Calculated properties

When neutral Ag on the Au site (next to 6 Ag and 7 Au) in Ag6Au8Pt (#148) (30 atoms per supercell) is calculated with DFT-HSE06, the average DOS within approximately ±0.4 eV of the Fermi level is 0.220 states/eV per atom.
When Cr on the In site in InPd3 (#221) (1/8 substitution) is calculated with PET-OMat-S (machine-learned potential), the substitutional energy is 1.68 eV.
When CaMnF6 (R-3) is calculated with DFT-PBEsol, the maximum local spin moment is 2.478 μ_B.
When CrVCaB6 (#44) is calculated with MACE-MPA-0 (machine-learned potential), the heat of formation is -0.49 eV/atom.
When MnPdCaGe2(100) surface (#119) (4.1-Å-thick slab) is calculated with DFT-HSE06, the electron work function is 3.47 eV.
When Cd substituting for Al (next to 11 Mo and 1 Nb) in NbMo11Al4 (Amm2) (1 in 8) is calculated with PET-MAD-S 1.6 (machine-learned potential), the substitutional energy is 2.52 eV.
We ran DFT-HSE06 on a (001) surface slab of Sn3Pd4Mg2 (~9 Å slab cut parallel to {0001} of the hexagonal parent structure, with Pb occupying the outermost Sn sites) and found that its average DOS within approximately ±0.2 eV of the Fermi level is 0.338 states/eV per atom.
We ran M06-2X on Te on the Se site in SnHf2S5Se (#156) (1/4 substitution) and found that its calculated largest eigenvalue gap in the neighborhood of the Fermi level is 3.184 eV and its calculated E_LUMO − E_HOMO is 3.184 eV.
When Au substituting for Mg in Sr-åkermanite (Sr2MgSi2O7) (P-421m) (1 in 4) is calculated with DFT-HSE06, the a is 8.107 Å, the length of lattice vector c is 5.159 Å, the avg. dopant–NN distance (4 neighbors) is 2.143 Å and the volumetric strain based on volume per atom is 1.870 %.
When a neutral Cu vacancy defect in SnCuPd2 (#123) (32-site supercell, all Δμ = 0 relative to the elemental phases) is calculated with SevenNet-0 (machine-learned potential), the formation enthalpy is 0.18 eV.
We ran DFT-r2SCAN on Ge on the Sn site (site 5 of 5) in ordered SnS1.8Se0.2 (#156) (1/15 substitution) (remark: doubtful: it includes the strain energy of another functional's geometry) and found that its substitutional energy is 0.96 eV.
When a neutral Ti-on-Ba antisite in Ba2TiRuO6 (I4/mmm) (30-atom cell) is calculated with DFT-HSE06, the total magnetic moment per cell is 4 μ_B and the maximum local spin moment is 1.189 μ_B.